Q: What does MACE-MPA-0 (machine-learned potential) give for BNi4Si in P4/mmm (remark: without LO-TO splitting)?
A: The highest Γ-point phonon frequency is 430 cm⁻¹.

Q: What does vdW-DF-C09 give for Ag2SiTe4Zn in I-4 (remark: without LO-TO splitting)?
A: The highest Γ-point phonon frequency is 337 cm⁻¹.

Q: What does PET-MAD-S 1.6+D3(BJ) (machine-learned potential) give for BaKSb in F-43m (remark: without LO-TO splitting)?
A: The highest Γ-point phonon frequency is 126 cm⁻¹.

Q: What does GGA-PBEsol give for KSTl in Pnma (remark: without LO-TO splitting)?
A: The highest Γ-point phonon frequency is 227 cm⁻¹.